Computed values

Calculations on an O atom (bonded to 3 In; 2.89 Å from the defect) at interstitial H (charge -1; as H on metal; nearest metals In at 1.9 Å, In at 1.9 Å, In at 2.8 Å, In at 3.0 Å and In at 3.3 Å) in amorphous In-Ga oxide (In:Ga = 2:1) with LAK on r2SCAN geometries (remark: such values missed their lab check; a learned potential made the glass; usually not the lowest form at this charge; includes a lasting rearrangement of the glass) yield a ¹⁷O quadrupole coupling constant (C_Q) of 4.74 MHz. With ωB97M-V//ωB97X-D3(BJ), we obtain for gaseous MoCp2F2 (name: bis(cyclopentadienyl)difluoromolybdenum) a ground-state spin multiplicity (2S + 1) of 1. Calculations on the (111) intrinsic stacking fault in a zinc-blende Zn0.833Mg0.167Se random alloy (no segregation) with HSE06 on r2SCAN geometries (remark: the same calculation in r2SCAN missed its lab check) yield a specific fault energy of 6.5 mJ/m². With r2SCAN+SOC + Boltzmann transport with a constant mean free path, we obtain for Bi2Hf in Pnnm, No. 58 (crystal structure from r2SCAN, cell edges c, a, b in order of increasing length) (remark: the same calculation in r2SCAN missed its lab check; without dispersion, so weakly bound layers or chains may lie too far apart; the mean Hall coefficient's sign depends on the scattering that is assumed; so anisotropic that a polycrystal's value can lie far from the mean) an ordinary Hall coefficient R_0 at 295 K in a weak field parallel to a (negative for electron-like carriers) of 18.3 ×10⁻¹⁰ m³/C, an ordinary low-field Hall coefficient R_H for B ∥ b at 295 K (negative for electrons) of -13.2 ×10⁻¹⁰ m³/C, a 295 K low-field ordinary Hall coefficient (B along c, electrons negative, holes positive) of -15.9 ×10⁻¹⁰ m³/C and an orientation-averaged normal Hall coefficient at 295 K (low field, negative for n-type conduction) of -3.60 ×10⁻¹⁰ m³/C. With ωB97M-V//r2SCAN+rVV10, we obtain for the reaction SiH2Cl2(g) + H* → SiHCl2* + H2(g) (exchange with a surface group; the two bonds swap partners) at a surface Ge atom on Ge(111) surface covered with adsorbed hydrogen (1.25 nm² surface cell) (remark: not checked against measurements) an energy barrier measured from the adsorbed state of 2.58 eV, an apparent barrier referenced to separated reactants of 2.30 eV, a reverse activation barrier measured from the adsorbed final state of 2.72 eV and an overall kinetic barrier for reaction and desorption (largest cumulative climb between any state and a later one) of 2.58 eV. Calculations on randomly distributed Al_Mo substitutional defects in AlMo3 in Pm-3n, No. 223 (6.2 defects per 100 lattice sites, i.e. 8% of the Mo sublattice) with LDA on PBEsol geometries yield a N(E_F) of 0.48 states/(eV atom). Calculations on a free-standing (011) slab of polar orthorhombic (Pca21) HfO2 with 8 cation layers (polar axis c, in-plane lattice relaxed, with areas as cut, with 1 × (OH⁻ added on the positive face and H⁺ added on the negative face) per 37 Å² cell) with HSE06 on r2SCAN+rVV10 geometries (remark: not checked against measurements; sensitive to the arrangement of H; the k-mesh can miss a band edge) yield an E_ea relative to the bulk conduction-band edge (positively polarised face) of 2.03 eV and an electron affinity (EA) based on the bulk conduction band edge, on the face with negative polarisation charge of 0.86 eV. Calculations on c-Si (Fd-3m) at a substitutional B doping level of 3.9×10²⁰ cm⁻³ (atomic fraction 0.781%) (periodic dopants in charge state q = 0, undoped lattice parameters from r2SCAN) with r²SCAN (remark: the same calculation in HSE06 missed its lab check) yield an effect of spin-orbit interaction on the optical effective mass m*_opt (pure host, rigid bands, equal hole count) of 3 %. Calculations on HfO2:Si in the polar orthorhombic phase at 6.25% cation substitution, the dopants filling adjacent (010) cation planes in turn (polar–spacer layer exchange pathway, uniform ferroelectric switching in a Hf30Si2O64 supercell at zero stress) with DFT-LDA (remark: not checked against measurements) yield a polarization reversal barrier of 10.7 meV per formula unit, an energy of the switched state referenced to the as-built state, dopants staying on the same sites of -16.6 meV per formula unit and a spontaneous polarization P_s (half the switched charge along c) of 40.7 μC/cm². Calculations on InPdLu in P-62m, No. 189 with PBEsol + Boltzmann transport (remark: the same calculation in r2SCAN missed its lab check) yield a phonon-limited electrical resistivity along a at 373 K of 72.0 μΩ cm, a phonon-limited electrical resistivity along c at 373 K of 30.6 μΩ cm and an average electrical resistivity over crystal directions at 373 K, phonon scattering only of 49.6 μΩ cm. Calculations on single Au adatom on a freestanding 1T-SnS2 monolayer with r2SCAN+rVV10+SOC (remark: such values missed their lab check) yield a (+/2+) thermodynamic transition level above the valence band edge of -0.81 eV, a (+/2+) thermodynamic transition level below the conduction band edge of 2.77 eV, a vacuum-referenced (+2/+1) charge transition level of -7.92 eV, a (0/+) thermodynamic transition level above the valence band edge of 1.40 eV, a (0/+) thermodynamic transition level below the conduction band edge of 0.55 eV and a vacuum-referenced (+1/0) charge transition level of -5.71 eV. With r²SCAN, we obtain for RuAl (CsCl prototype), Σ5 (310)[001] symmetric tilt GB, Si on Al site (substitutional at an Al site 2.0 Å from the GB plane, one solute per 0.84 nm²) (remark: not checked against measurements) a solute binding energy relative to a substitutional site in bulk RuAl, negative if bound of -0.01 eV. Calculations on vacant O site in a stack of non-crystalline Al2O3 between Mo(110) contacts (1.1 Å from the outermost atomic plane of the electrode at interface 1, coordinated by 1 Al and 3 Mo, 8.9×10¹³ cm⁻²) with GGA-PBEsol (remark: one site in one model) yield a number of electrons donated to the metal gate by the defect, Bader partitioning of 1.00. With r²SCAN, we obtain for the (111) coherent twin boundary in TaIr3 in Pm-3m, No. 221 (remark: rough) a dilatation normal to the fault plane of -0.02 angstrom. With PBEsol ΔSCF on r2SCAN+rVV10 geometries, we obtain for a surface Ti atom (bonded to 5 N, and to F of the adsorbate; 0.1 Å above the adsorbate-free surface's top heavy atom; one of 2 alike) beside reacted octafluorocyclobutane (split into C4F6 (on Ti) and 2 × F (on Ti)) on bare TiN(100) (coverage 0.86 per nm²) (remark: its lab check passed, but had no case like this; other products may be lower) a Ti 2p3/2 chemical shift referenced to the substrate's own Ti 2p3/2 line of 0.72 eV. With transition-state theory on rev-vdW-DF2//r2SCAN+rVV10, we obtain for the reaction Hf(OiPr)4 → Hf(OiPr)3* + OiPr* (Hf(OiPr)4 = tetraisopropoxohafnium) at a full inhibitor layer of acetylacetone (enol) (bound by Hacac → C5H7O2* + ½ H2; 2.7 per nm²) on bare Cu(111) (1.48 nm² cell, gas at 10 Pa) (remark: not checked against measurements; a product has no bond to the surface, and might desorb; an unconfirmed saddle; includes a rearrangement of the surface; the inhibitors move aside, over an unknown barrier; the product can fall back, so it assumes a further step that takes 1 s; with estimated vibrations) a log10 of the net turnover frequency in s⁻¹ at 150 °C, neglecting competing reactions of -1.1, a log10 of the net turnover frequency in s⁻¹ at 250 °C, neglecting competing reactions of -2.3 and a log10 of the net turnover frequency in s⁻¹ at 350 °C, neglecting competing reactions of -4.4. With ωB97M-V//ωB97X-D3(BJ), we obtain for the gas-phase dissociative electron attachment e⁻ + In(O)H → InH⁻ + O (remark: not checked against measurements) a thermodynamic threshold energy at 0 K of 2.98 eV. Calculations on a regular Al-O bond near the interface of Al2O3 on Ga-terminated GaAs(001) (1.2 Å into the amorphous Al2O3 from interface 1, the upper cation-terminated (001) face of GaAs against Al2O3, total charge 0, reaction: Al-O + H2 → Al-H + H-O) with r²SCAN (remark: one path at one site in one model; not checked against measurements) yield a forward energy barrier of 0.77 eV, a reverse activation energy of 0.24 eV and a ΔE_rxn of 0.53 eV. With PBE0-D3(BJ), we obtain for the gas-phase reaction Ru(dmp)2 → Ru(dmp) + dmp (dmp: 3-dimethylaminopropyl) a Ru-C bond length to the leaving ligand in the reactant of 1.993 angstrom, a Ru-N bond length to the leaving ligand in the reactant of 2.173 angstrom, a summed Wiberg-Mayer bond order to the departing ligand of 1.28, a net charge on the dissociating ligand in the undissociated reactant from Bader analysis of -0.26 e and a bond snapping energy (electronic, unrelaxed fragments) of 443 kJ/mol. With DD-PBE0, we obtain for O at an interstitial site in amorphous InGaZnO4 formed by cooling at 3 K/ps (where the defect of charge 0 is a peroxide species, first O coordinated to Ga at 2.02 Å and In at 2.22 Å, second to In at 2.16 and 2.24 Å) (remark: a learned potential made the glass; not checked against measurements, and a related check on crystals missed; a single hole may be bound too weakly; one site in one model) an effective electron correlation energy (U) of -0.49 eV. With r²SCAN, we obtain for a Zn atom (neighbours O at 1.91, 1.91, 1.95 and 2.48 Å; nearest metal Ga at 3.02 Å; 4.51 Å from the defect) at an O vacancy (charge +1; the missing O was bonded to 3 Ga; nearest metals Ga at 1.7 Å, Ga at 1.8 Å, Ga at 2.3 Å, Ga at 3.4 Å and Ga at 3.4 Å) in amorphous GaZnO_x (Ga/Zn = 5/1) (remark: not checked against measurements; a learned potential made the glass; the isotropic part lacks core polarization; this form is never the stable one in HSE06) an isotropic ⁶⁷Zn hyperfine coupling constant of 12.0 MHz, a principal ⁶⁷Zn hyperfine coupling constant of smallest magnitude of 10.7 MHz, a ⁶⁷Zn hyperfine coupling A_yy (intermediate-magnitude principal value) of 11.9 MHz and a principal ⁶⁷Zn HFCC (largest in magnitude) of 13.4 MHz. With ωB97M-V//ωB97X-D3(BJ), we obtain for gaseous PbCl3 (name: lead trichloride) (remark: not checked against measurements) a first vertical ionization energy of 10.09 eV, an adiabatic ionization energy (AIE) of 9.22 eV, a vertical electron affinity EA_v of 4.20 eV, an adiabatic electron affinity (AEA) of 4.80 eV and a vertical electron detachment energy of the anion of 5.15 eV. With transition-state theory on optB88-vdW//r2SCAN+rVV10 (no better than guessing on published processes), we obtain for the initial uptake of MoO2Cl2 after the inhibitor acetylacetone (enol) (100 Pa; a full layer wherever it stays) on bare C54-TiSi2(001) versus amorphous HfO2 with 6.7 OH per nm² (precursor at 10 Pa) (remark: r2SCAN+rVV10 missed its lab check on sticking probabilities; first steps on ideal surfaces, not a film's selectivity; one patch of a glass that a learned potential made; the limits are for a further step that takes 1 s or no time; the slab has a lower form; this approach missed its lab check on selectivity; uptake on HfO2 is rough; uptake on TiSi2(001) is rough) a lower limit of lg(r_TiSi2(001)/r_HfO2) at 250 °C of 4.1 and a log10 of the TiSi2(001)/HfO2 uptake rate ratio, upper limit, at 250 °C of 7.4. Calculations on slip by 1/3[-12-10] on (10-10) in Ti in P63/mmc (under 2% compressive biaxial strain in the plane) with r²SCAN (remark: not checked against measurements; this method probably overstates the magnetism; the true top may lie between two points) yield an unstable SFE with out-of-plane relaxation only of 199 mJ/m², a normalised shear displacement at the peak of the γ-line, out-of-plane relaxation only of 0.3 and an ideal shear strength (atoms relaxed only normal to the slip plane) of 3.99 GPa. Calculations on SiH2CH3 adsorbed on W(110) with rev-vdW-DF2 yield a sum of net atomic Bader charges over the adsorbate of -0.44 e, a change in work function due to adsorption of one adsorbate per 1.14 nm² of -0.42 eV and a highest harmonic wavenumber of the adsorbate of 3035 cm-1. Calculations on interstitial B (B_i) diffusion in fcc Rh (path: the lowest for long-range travel) with GGA-PBEsol yield a diffusion energy barrier of 2.31 eV. Calculations on the etch step (*O)2Si(OH)2 + HCl(g) → (*O)2SiCl(OH) + H2O(g) (HCl replacing OH) on α-quartz SiO2(0001) with 9.7 geminal silanols per nm² (1.44 nm² cell) with ωB97M-V//r2SCAN+rVV10 (remark: r2SCAN+rVV10 missed its lab check on barriers; the saddle may be that of another motion) yield an energy barrier from the adsorbed state of 0.97 eV, an energy of the TS referenced to the separated reactants of 0.78 eV and a reverse reaction barrier with the products still adsorbed of 0.74 eV. Calculations on rutile TiO2 with 2 Bi for Ti and 1 O vacancy in 8 formula units (lowest arrangement found, stress-free, space group Cm, the ideal rutile cell's axes a ≤ b, single domain at 0 K and fixed strain) with r2SCAN+rVV10 with PBEsol's Born charges and ε∞ (remark: this method missed its lab check; the cell is polar, so this may be a frozen ferroelectric's response; undoped rutile TiO2 comes out much too soft) yield a mean static relative permittivity of 34.7, an a-axis static dielectric constant of 32.1, a total (electronic + ionic) dielectric constant along b of 32.1 and a static permittivity ε_c of 39.9. With GGA-PBEsol, we obtain for wurtzite Al0.67Sc0.33N in which Si replaces 8.33% of the cations and C replaces 8.33% of the anions (relaxed lattice parameters and positions (zero stress), one Al28Sc16Si4C4N44 SQS, no configurational averaging) (remark: the same calculation in r2SCAN+rVV10 missed its lab check) an ion-clamped dielectric constant perpendicular to c of 5.72 and an electronic contribution-only relative permittivity ε_∞,33, 3 ∥ c of 6.12. Calculations on Ga5Rh3 in P-1, No. 2 (r2SCAN-relaxed structure, a < b < c) with r2SCAN + Boltzmann transport with a constant mean free path (remark: this method missed its lab check; a component's sign depends on the scattering that is assumed; the bands' parts of the mean Hall coefficient nearly cancel, so unequal scattering could change even its sign) yield an orientation-averaged normal Hall coefficient at 295 K (low field, negative for n-type conduction) of 0.174 ×10⁻¹⁰ m³/C. Calculations on CH4* → CH3* + H* over Mo(110) with a CH3 precoverage of 7.1 per nm² (surface cell area 1.12 nm²) with r2SCAN+rVV10//rev-vdW-DF2 (remark: the same calculation in rev-vdW-DF2 missed its lab check on clean surfaces' barriers; the layer rearranges into a higher form than its reference, and a lower one may exist) yield an energy barrier for the surface reaction from the adsorbed initial state of 1.16 eV, a reverse E_a relative to isolated adsorbed products of 1.16 eV, a saddle-point energy with respect to the gaseous reactant of 1.01 eV and a ΔΔE_TS (covered − clean, each vs. gas phase) of 0.52 eV. Calculations on the fcc Cu(111) / bcc Mo(110) junction (bottom layer named first, 10:8 surface-cell coincidence, residual strain ≤ 0.9%, close-packed rows at 6° to those of the preceding crystal) with r²SCAN (remark: this method missed its lab check; an idealized interface) yield a W_ad of the Cu/Mo interface with Cu below of 3.58 J/m².